Computed values

With B3LYP-D4/C-PCM with 12 explicit outer waters, we obtain for [Hg(C2H3N3)2(H2O)3]²⁺(aq) (square pyramidal, singlet, ligand bound by 2 ring N, protonated at ring N ×2; ligand, in any protonation state: 1,2,4-triazole) an average distance from mercury to the nitrogen donor in the ligand's ring of 2.116 Å, an average Hg–Ow bond distance of 2.636 Å, a H-bond count with outer waters (solute as donor) of 8 and a number of solute–outer water hydrogen bonds with the solute as acceptor of 3.